SnSrBaO$_4$ (Cmcm, orthorhombic) was studied in HSE06, where its ΔE$_{mix}$ vs. I4/mmm Ba$_2$SnO$_4$ and I4/mmm Sr$_2$SnO$_4$ equals 12.56 meV atom⁻¹.